Simulation summary

Within r²SCAN, interstitial H at the Σ3 (112)[1-10] symmetric tilt grain boundary in fluorite CoSi2 (segregant areal density 0.96 nm^-2) (remark: not checked against measurements) is found to have an E$_{seg}$ (best site, relative to the matching site in bulk CoSi$_2$, negative if bound) of -0.46 eV.